Si2CN4 in Aea2, interstitial Cu | r2SCAN (remark: the spin is unsure; a lower state may be missing) | on-site magnetic moment of Cu in the -2 charge state, integrated over the PAW sphere 0.18 μB